According to ωB97M-V//PBE0-D3(BJ), the gas-phase reaction Rh(acac)(chd) + H2 → RhH(chd) + Hacac (acac: acetylacetonato, chd: 1,3-cyclohexadiene) (remark: not checked against measurements) has a ΔH_298K for the reaction of 167.7 kJ mol⁻¹, a ΔG_rxn at 298 K and 1 bar of 142 kJ mol⁻¹, a ΔG_rxn at 500 K and 1 bar of 123 kJ mol⁻¹ and a ΔG_rxn at 700 K and 1 bar of 105 kJ mol⁻¹.

At the DFT (r2SCAN) level, the fcc Ag(111) / fcc Rh(111) junction (listed from the bottom up, matched at 13:16 surface cells, strained by up to 1.4%, each crystal's close-packed rows turned from the last one's by 14°) (remark: an idealized interface) shows a lower silver net Bader charge per unit area of 0.6 e/nm² and a net Bader charge per unit area of the upper Rh of -0.6 e/nm².

At the rev-vdW-DF2 level, a layer of surface-bound N(CH3)2 on (021)-oriented ZrSi2 with silicon termination (unit cell with c < a < b) (surface cell area 0.92 nm²) (remark: not checked against measurements; the surface itself rearranges; a forced packing, past saturation) shows a mean formation energy per adsorbate at 6.6 per nm², referenced to CH4(g), NH3(g) and H2(g) of 1.83 eV.

According to PBEsol ΔSCF on r2SCAN+rVV10 geometries, a surface Zr atom (bonded to 6 O, and to S of the adsorbate; 1.2 Å below the adsorbate-free surface's top heavy atom) beside reacted HexSH (split into C6H13S (on Zr) and H (on O)) on hydroxylated monoclinic ZrO2(-111), with 4.5 bridging OH per nm² (coverage 0.75 per nm²) (remark: its lab check passed, but had no case like this; other products may be lower; less sure for a transition metal in a compound) has a XPS chemical shift of Zr 3d5/2 from the substrate component of -0.07 eV.

According to DFT (PBEsol), diffusion of the Ni vacancy in bulk NiSi2 (remark: the same calculation in r2SCAN missed its lab check) has an energy barrier for migration of 2.14 eV.

According to r2SCAN+rVV10, the reaction Si-C + NH3 → Si-NH2 + H-C of one molecule with one Si-C bond in hydrogenated amorphous silicon carbonitride (a-SiCN:H, 39 at.% H, Si36N22C28H54 cell) (at one 1.85 Å bond picked as typical, with the attacked Si bonded to 1 H, 1 N and 2 C, and the leaving C to 1 H and 3 Si at angles of 106°, 110° and 116° to the bond, before the molecule comes) (remark: the glass is a bond-switching model) has a Bader atomic charge Q of the attacked silicon centre of 2.83 e and a net Bader charge on the departing C of -2.12 e.

At the ωB97M-V//ωB97X-D3(BJ) level, the gas-phase ion-pair formation e⁻ + MoO(Me-amd) → Mo(Me-amd)⁺ + O⁻ + e⁻ (Me-amd: N,N'-dimethylacetamidinato) (remark: not checked against measurements; unsure, as CCSD(T) disagrees) shows a reaction threshold energy from thermochemistry at 0 K of 10.79 eV.

At the r2SCAN+rVV10 level, ZrO2 (Pca2₁) doped with Ge at 9.38% of the cation sublattice (σ = 0, Zr29Ge3O64 SQS (one configuration), monodomain, direction 1 = longest axis, direction 3 = +P defined from the fluorite structure) (remark: not checked against measurements; the polar phase is strongly distorted) shows an elastic constant C44 of 67 GPa, an elastic constant C55 of 37 GPa and an elastic constant C66 of 88 GPa.